Computed values

Ni2PbBr6 (space group P-31m); SCAN; hole effective mass (harmonic mean over directions): 2.248 m₀; maximum site-projected spin moment: 1.564 μ_B